Task: estimate the HSE06 on r2SCAN geometries result for an In atom (bonded to 5 O; 2.77 Å from the defect) at interstitial H (charge +1; as a hydroxyl; nearest metals In at 2.5 Å, In at 2.7 Å, In at 2.8 Å, Zn at 2.9 Å and Zn at 3.1 Å) in amorphous 2:1:3 indium-gallium-zinc oxide (remark: such values missed their lab check, which had only other elements; a learned potential made the glass).
Answer: quadrupole coupling C_Q of ¹¹⁵In 253 MHz

Task: estimate the r2SCAN with a full core hole result for an O atom (neighbours Zn at 2.08 Å (which has 5 O), In at 2.15 Å (6 O), In at 2.20 Å (5 O), In at 2.40 Å (5 O), In at 2.42 Å (6 O)) in indium zinc oxide (amorphous, 2 In per 1 Zn) (sample 5, generated by quenching, no defect introduced, smeared by 1 eV, energy axis anchored to the peak position measured for ZnO) (remark: such values missed their lab check; a learned potential made the glass).
Answer: onset of the O K-edge absorption (where the cross-section reaches 0.25 Mb) 531.63 eV, centroid of the O K-edge absorption (over 528 to 548 eV) 538.05 eV, peak energy of the O K-edge absorption (1st of 3 peaks) 533.1 eV, peak energy of the O K-edge absorption (2nd of 3 peaks) 534.6 eV and peak energy of the O K-edge absorption (3rd of 3 peaks) 538.9 eV

Q: What does DD-r2SCAN give for the Sc–vacancy complex (Sc_Hf–Va_O) in monoclinic HfO₂ in P2₁/c, monoclinic (on O bonded to 4 Hf at 2.20 Å on average, magnetization 0 μB per cell at charge -1 and 1 μB per cell at charge -2) (remark: the pair isn't bound at some charges; the host also self-traps holes; such values missed their lab check)?
A: The vertical emission energy if radiative (hole capture at charge -2) is 5.27 eV.

Task: estimate the PBEsol result for vacancy-mediated diffusion of substitutional Cr paired with a vacancy on the Al sublattice along the Σ3 (111)[1-10] symmetric tilt boundary of CsCl-type IrAl (remark: not checked against measurements).
Answer: segregation energy from the same defect in bulk IrAl (negative if bound) 1.51 eV

Task: estimate the rev-vdW-DF2 on r2SCAN+rVV10 geometries result for V adatom on porous free-standing graphene lacking one six-atom ring, the 6 dangling-bond edge atoms each capped by one F (remark: not checked against measurements; leaving the opening costs more; a lower state that displaces an atom of the sheet isn't counted).
Answer: barrier to pass through the sheet from its deepest site 0.26 eV

Task: estimate the rev-vdW-DF2 on r2SCAN+rVV10 geometries result for one H2O molecule on free-standing graphene with a trivacancy (dissociative adsorption, chemisorbed) (remark: bonds of the sheet break open; one such state, which may not be the lowest; the spin state depends on the k-mesh).
Answer: net spin moment 0.01 μB

Q: What does RPBE//r2SCAN+rVV10 give for NbN(100) + 1.3 H/nm² (adsorbed on the bare surface) (A = 0.78 nm² per surface cell)?
A: The work function is 3.55 eV and the change in work function from the unmodified surface is 0.55 eV.

Task: estimate the HSE06 + one-dimensional multiphonon theory result for the W–H complex (W_Hf–Hᵢ) in HfZrO₄ in Pc, monoclinic (spin-polarized, total moment 0 μB at charge state +3 and 1 μB at charge state +2) (remark: the pair isn't bound at some charges; other routes probably dominate; such values missed their lab check badly, and real capture can be far faster).
Answer: direct multiphonon capture cross-section at 300 K (electron capture at charge +3) 5.1e-22 cm², direct multiphonon capture cross-section at 150 K (electron capture at charge +3) 1.3e-22 cm², direct multiphonon capture cross-section at 450 K (electron capture at charge +3) 3.5e-21 cm², direct multiphonon capture coefficient at 300 K (electron capture at charge +3) 4.4e-15 cm³/s and activation energy of the capture cross-section near 300 K (electron capture at charge +3) 0.10 eV

Task: estimate the r2SCAN+rVV10 result for Ir at the Ge position (Ir_Ge) in Ge₄SeS₃ in P-1, triclinic (ordered alloy, host site 2i (neighbors: 2 × S, 1 × Se, ⟨d⟩ = 2.48 Å)) (remark: the spin is unsure).
Answer: unpaired electrons (charge +1) 0.0, unpaired electrons (charge 0) 1, unpaired electrons (charge -1) 0.0, unpaired electrons (charge -2) 1, unpaired electrons (charge -3) 0.0 and local moment on the Ir atom (charge 0, in its PAW sphere) 0.28 μB

Task: estimate the rev-vdW-DF2 result for the band of the O-H stretch of weakly hydrogen-bonded OH bonded to Si (the lower in wavenumber of 2 such; one mode per cell) at the reacting site before the step O-H* + GaMe3 → O-GaMe2* + CH4 on α-cristobalite SiO₂(101) slab bearing 4.9 single silanols (≡Si-OH) per square nanometer of surface (A_cell = 1.6 nm²) (remark: such values missed their lab check in r2SCAN+rVV10).
Answer: harmonic wavenumber 3540 cm-1

Q: What does r2SCAN+rVV10 give for the etch step (*F)(*O)3ZnF → the surface without it + ZnF2(g) (ZnF2 leaving; once the site has reacted with 2 HF) on bare wurtzite ZnO(10-10) (1.34 nm² cell) (remark: not checked against measurements)?
A: The reaction energy (to the separated products) is 3.68 eV and the desorption energy of the gaseous product is 1.93 eV.

Q: What does r2SCAN+rVV10 give for the etch step CH3F(g) → CH3 (on 1 O) + F (on 1 Ge) (CH3F breaking its C-F bond) on bare rutile GeO₂(110) slab (1.07 nm² slab model) (remark: sensitive to the slab's thickness; charges from the smooth valence density)?
A: The total Bader charge of the atoms that came from the gas (at the transition state) is -0.02 e and the total Bader charge of the atoms that came from the gas (with the products adsorbed) is -0.08 e.

Q: What does optB88-vdW//rev-vdW-DF2 give for the reaction Rh(Cp)* → Rh(cyclo[CCHCHCHCH])* + H* on Al/Rh-terminated RhAl(110) precovered with 2.0 Al(CH3) per nm² (1.01 nm² cell) (remark: the same calculation in rev-vdW-DF2 missed its lab check on clean surfaces' barriers)?
A: The activation barrier from the adsorbed reactant is 1.24 eV and the energy of the transition state less that on the clean surface, both relative to the gas is -1.16 eV.

Task: estimate the r2SCAN ΔSCF result for the N–Zr complex (N_O–Zr_Sc) in cubic Sc₂O₃ in Ia-3, cubic (charge -2, on the Sc site with 6 O at 2.08 to 2.16 Å, atom: Zr with 5 O at 2.08 to 2.38 Å and 1 N at 2.10 Å, part of the defect) (remark: such values missed their lab check, which had only other elements).
Answer: core-level Zr 3d binding-energy shift (relative to Zr on Sc's site at charge +1) -2.64 eV, initial-state part of the Zr 3d shift (relative to Zr on Sc's site at charge +1) -1.82 eV and final-state (screening) part of the Zr 3d shift (relative to Zr on Sc's site at charge +1) -0.82 eV

Task: estimate the transition-state theory on PBEsol result for a single Co atom adsorbed at an A-type, square-microfaceted step of Pd(111) (remark: the same calculation in r2SCAN+rVV10 missed its lab check on barriers; the adatom is metastable, as it's lower once it enters or rearranges the surface; only a scale, as the barrier is under 3 kT).
Answer: rate per path of hopping on the terrace (400 °C) 2.7e+11 s⁻¹

Q: What does r2SCAN + T-matrix and Boltzmann transport give for C at the O position (C_O) in tetragonal rutile SnO₂ (1 × 10²⁰ cm⁻³ defects in the -1 charge state, 1 unpaired electron each, excluding scattering by free carriers) (remark: this method missed its lab check on dopants that give free carriers; the defect's scattering is probably a little low; leaves out scattering by the defect's spin or reorientation)?
A: The lattice thermal conductivity at 300 K (perpendicular to c) is 37.1 W/(m K) and the lattice thermal conductivity at 300 K (along c) is 53.7 W/(m K).